First-principles data

GdAg3Si2 (space group Imma, orthorhombic)
functional: PBE+U
magnetization M: 1.2 μB per atom

Mn13Fe3 (space group Amm2, orthorhombic), (100)-plane biaxial strain: +2.4%
functional: HSE06
remark: doubtful: the run may have ended in a false, metastable or unconverged electronic or spin state
magnetization M: 2.6 μB per atom

Zr4VO3N2 (space group R-3m, rhombohedral)
functional: r2SCAN
magnetization M: 0.2 μB per atom

TaW2Co (space group Fm-3m, cubic)
functional: PBEsol+SOC
remark: not the ground state
magnetization M: 0.4 μB per atom

HfFe4Pt (space group F-43m, cubic), AFM ↑↑↓↓
functional: BEEF-vdW
magnetization M: 0.0 μB per atom

AcFeO6Cl (space group P312, trigonal)
functional: MGGAC
magnetization M: 0.2 μB per atom

PbNiC2O6 (space group R-3m, rhombohedral)
functional: LDA+U
magnetization M: 0.2 μB per atom

L21 TiCo2Al, uniaxial [001] strain of +3%
functional: LDA+SOC
magnetization M: 0.0 μB per atom
experiment: unstrained TiCo2Al (L2_1, Fm-3m): saturation moment per atom 0.175 μB

Mg5PrLu2 (space group I4/mmm, tetragonal)
functional: mBEEF
magnetization M: 0.3 μB per atom

Fe2PtNi4 (space group Imm2)
functional: r2SCAN
magnetization M: 1.3 μB per atom

LiOsF6 (space group R-3, rhombohedral)
functional: WC
magnetization M: 0.4 μB per atom

Cs2KRuC6N6 (space group Fm-3m, cubic)
functional: PBEsol
magnetization M: 0.1 μB per atom

MnAgIn2Te4 (space group I-42m, tetragonal)
functional: HSE06
magnetization M: 0.5 μB per atom

In2RuAlO6 (space group R-3)
functional: WC
magnetization M: 0.1 μB per atom

rock-salt NiO
functional: rev-vdW-DF2
remark: doubtful
magnetization M: 0.7 μB per atom

Pd3NiAu2 (space group P4/mmm)
functional: PBEsol
magnetization M: 0.2 μB per atom

C15 PuNi2 (space group Fd-3m, cubic)
functional: WC
magnetization M: 1.7 μB per atom

FeBi2F8 (space group C2/m, monoclinic), (001)-plane biaxial strain: +1%
functional: HSE06
magnetization M: 0.4 μB per atom

VHf3S4Te4 (space group P3m1, trigonal), [11-20], [0001] shear strain component = +3.6%
functional: r2SCAN
magnetization M: 0.1 μB per atom

SrCrO2 (space group P4/mmm, tetragonal)
functional: PBE0
magnetization M: 0.0 μB per atom

Sr3IrO6 (space group Fm-3m), on the lattice of Ba3IrO6
functional: HSE06
magnetization M: 0.3 μB per atom

MgCo2AsP (space group Fmm2, orthorhombic), Fmm2 ordering
functional: r²SCAN+rVV10
magnetization M: 0.2 μB per atom

MnAu2Ga (space group Fm-3m)
functional: OFR2
magnetization M: 1.0 μB per atom

Pd2Ni12CuAg (space group Cmmm, orthorhombic)
functional: PBEsol
remark: doubtful: two programs disagree under PBEsol
magnetization M: 0.5 μB per atom

Co2PtMn (space group Pmmm, orthorhombic)
functional: r2SCAN
remark: not the ground state; doubtful: it relaxed to a cell whose proportions differ from the given one's by over 8%
magnetization M: 2.0 μB per atom

CrPt6Pb (space group P4/mmm, tetragonal)
functional: LDA
magnetization M: 0.3 μB per atom

Cr2TaNbC4 (space group P2/m)
functional: optPBE-vdW
magnetization M: 0.4 μB per atom

Hg3Mn3Se2Te4 (space group P3m1)
functional: PBEsol
magnetization M: 1.2 μB per atom

CrCo2PdN (space group P4/mmm, tetragonal)
functional: PBEsol+SOC
magnetization M: 1.0 μB per atom

Cr3Hf2Ta3C8 (space group P2/m, monoclinic)
functional: r2SCAN
magnetization M: 0.4 μB per atom

Ni8Ga (space group I4/mmm, tetragonal)
functional: AM05
magnetization M: 0.3 μB per atom

Mn4FeRu3Ni4Ga4 (space group P-43m, cubic), uniaxial strain ∥ [111]: +1.5%, transverse dimensions constant
functional: HSE06
magnetization M: 1.2 μB per atom